1. NaMgPO4 (I-4): r²SCAN ΔH_f -2.67 eV atom⁻¹
2. Cd4P2Se (P42/nmc): r²SCAN ΔH_f -0.30 eV atom⁻¹